compound, system, method, remark, result
bare α-Al2O3(0001), "Al atom (bonded to 3 C, and to 3 O of the surface) of intact adsorbed AlMe3, coverage 0.73 per nm²", r2SCAN on r2SCAN+rVV10 geometries, "at best metastable, as a reacted form is lower", "Bader charge of Al (ground state) 2.44 e; Bader charge of Al (with the core hole, counting its charge) 2.56 e; adsorbate's gain of Bader electrons with the core hole (which overstates the charge transfer) 0.31"
"AlN(10-10), with one F on each top Al and one H on each top N", surface Al atom (bonded to 4 N; 2.4 Å below the surface's top heavy atom; one of 6 alike), r2SCAN on r2SCAN+rVV10 geometries, -, "Bader charge of Al (ground state) 2.41 e; Bader charge of Al (with the core hole, counting its charge) 2.72 e"